1. CdAlSbSe in R3m, -2.4% biaxial strain in the (0001) plane: r²SCAN cell parameter a 4.248 Å, length of lattice vector c 21.58 Å, density ρ 5.023 g/cm³, nearest-neighbor distance averaged over all atoms 2.536 Å, shortest Se–neighbor distance in the first coordination shell 2.421 Å, longest Se bond length in the first coordination shell 2.681 Å
2. CuNO3 (copper(I) nitrate) in R-3c, No. 167: GGA-PBEsol bulk elastic modulus 80 GPa
3. Ag3Al5 intermetallic in P4mm, No. 99: PET-OMat-S (machine-learned potential) (remark: without LO-TO splitting) highest-frequency Γ mode without LO–TO splitting 301 cm^-1
4. Pb2Cd2S3Se in R-3m, No. 166: GGA-PBEsol (remark: doubtful) ε_s 64.5
5. LaTi2Ga2 intermetallic in I4/mmm, No. 139: HSE density of electronic states g(E) within roughly 0.2 eV on either side of the Fermi level 0.528 states/eV per atom, electron spin polarization in an energy window around E_F 4.21 %, maximum atom-resolved spin moment 1.235 μ_B
6. AuMnO2 (gold manganese oxide) in C2/m, No. 12: MS-PBEl (remark: not the ground state) mean atomic volume 12.8 Å³ per atom
7. LaLuCu2O2Se2 in P4mm, No. 99, uniaxial ε_[100] = -2.4%, ε_⊥ = 0: r²SCAN nearest-neighbor distance averaged over all atoms 2.354 Å, shortest Se–neighbor distance in the first coordination shell 2.470 Å, longest Se bond length in the first coordination shell 2.502 Å
8. TaMoGa in I4mm: GGA-PBEsol (remark: without LO-TO splitting) highest-frequency Γ mode without LO–TO splitting 228 cm^-1
9. NbIrCo2 intermetallic in P4/mmm, No. 123, +1.6% biaxial strain parallel to (110): LDA density of electronic states g(E) within roughly 0.2 eV on either side of the Fermi level 0.857 states/eV per atom, mean Fermi velocity ⟨v_F⟩ 3.168 10⁵ m/s, energy difference ΔE with respect to the unstrained lattice 11.33 meV/atom, average of the two in-plane principal stresses (tension taken as positive) 8.989 GPa
10. CaCl2 in Fm-3m: LDA theoretical band gap 4.52 eV [observed: CaCl2 (Pnnm): band gap 10.5 eV (single crystal, XPS and quantum yield)]
11. CaLa2Li3 in P4/mmm: r²SCAN density ρ 3.079 g/cm³, nearest-neighbor distance averaged over all atoms 3.399 Å, cell parameter a 3.852 Å, length of lattice vector c 12.31 Å, ⟨d_NN⟩ (Li site, 8-fold coordination) 3.410 Å
12. Ag2CdSiS3Se in Cm, No. 8: LAK theoretical band gap 1.50 eV
13. In2Al2N3As in Pm, No. 6, -3% biaxial strain in (001), no Poisson relaxation: PET-MAD-S 1.6 (machine-learned potential) (remark: without LO-TO splitting) highest-frequency Γ mode without LO–TO splitting 708 cm^-1
14. Ge3Si2C in I-4m2, at 2.5 GPa: GFN1-xTB (tight binding) mean atomic volume 19.2 Å³ per atom
15. Ge2Sn4SiC in Amm2, No. 38: r²SCAN Sn–neighbour distance averaged over the 2 closest atoms 2.521 Å
16. CuF3 (copper(III) fluoride) in P6322, No. 182, -1% biaxial strain parallel to (10-10): HSE theoretical smallest direct gap 0.399 eV, energy difference ΔE with respect to the unstrained lattice -60.13 meV/atom, average of the two in-plane principal stresses (tension taken as positive) -0.528 GPa
17. CoPtSe4 (cobalt platinum selenide) in P2/m, No. 10, -3% uniaxial deformation along [010]: r2SCAN+rVV10 frequency of the lowest Γ-point optical mode (negative values denote imaginary frequencies) 115.4 cm^-1
18. MgCdAs4 in F222, 1 + 1 superlattice: GGA-PBEsol (remark: doubtful) average high-frequency dielectric constant 13.04, direction-averaged lattice contribution to the thermal conductivity at 300 K 3.482 W/m·K, orientation-averaged phonon thermal conductivity at 300 K for isotopically pure material 3.504 W/m·K, n_∞ (orientational average) 3.611
19. GaB2P2Sb in P3m1: GGA-PBEsol arithmetic mean of the Voigt and Reuss shear moduli 79.26 GPa, VRH Young's modulus 191.2 GPa, stiffness matrix element C11 213.6 GPa, stiffness matrix element C12 55.56 GPa, stiffness matrix element C13 44.33 GPa, stiffness matrix element C33 261.2 GPa
20. ScHf3N2S2 in P3m1: GGA-PBEsol (remark: without LO-TO splitting) highest-frequency Γ mode without LO–TO splitting 558 cm^-1
21. K2TeO4 in I4/mmm: SevenNet-l3i5 (machine-learned potential) (remark: without LO-TO splitting) highest-frequency Γ mode without LO–TO splitting 681 cm^-1
22. alpha-tantalum hemicarbide: r²SCAN density of electronic states g(E) within roughly 0.2 eV on either side of the Fermi level 0.224 states/eV per atom, mean Fermi velocity ⟨v_F⟩ 5.017 10⁵ m/s, Drude ħω_p (rms average over x, y and z) 3.809 eV, basal-plane Drude plasma energy ħω_p 3.665 eV, Drude ħω_p (c-axis component) 4.083 eV, directionally averaged resistivity–mean free path product 22.43 10⁻¹⁶ Ω m²
23. O1-NiO2 in P-3m1, -0.8% uniaxial strain along [1-100]: M06-SX theoretical smallest direct gap 3.356 eV
24. Ti2PtSi2 (titanium platinum silicide) in Immm, No. 71: LAK mean atomic volume 15.1 Å³ per atom
25. CdSnO3 (cadmium metastannate) in P21/m, No. 11, -1.5% uniaxial deformation along [010]: r2SCAN+D3(BJ) mean atomic volume 14.7 Å³ per atom
26. Mg3Mn3Se4Te2 in P3m1, No. 156, +2% biaxial strain parallel to (0001): AM05+U (remark: not the ground state) maximum atom-resolved spin moment 4.590 μ_B
27. Sc4PSe3 in Pm-3m, No. 221, -1% biaxial strain parallel to (111): HSE03 frequency of the lowest Γ-point optical mode (negative values denote imaginary frequencies) 78.82 cm^-1
28. Ra2LaSbO6 in R-3, No. 148, +0.75% uniaxial deformation along [11-20]: GGA-PBEsol mean atomic volume 16.4 Å³ per atom
29. KCdSbCl6 in P312, No. 149, -3% biaxial strain parallel to (0001): optPBE-vdW (remark: without LO-TO splitting) highest-frequency Γ mode without LO–TO splitting 246 cm^-1
30. Al5PAs4 in I-4, No. 82: GGA-PBEsol directionally averaged hole effective mass (harmonic mean) 0.258 m0, arithmetic mean of the Voigt and Reuss shear moduli 40.71 GPa, VRH Young's modulus 103.4 GPa, stiffness matrix element C11 120.9 GPa, stiffness matrix element C12 47.53 GPa
31. BaAlSiN3 in P21: HSE ⟨d_NN⟩ (Ba site, 5-fold coordination) 2.806 Å
32. WV2 in Fd-3m: PET-OMAD-S (machine-learned potential) (remark: without LO-TO splitting) highest-frequency Γ mode without LO–TO splitting 458 cm^-1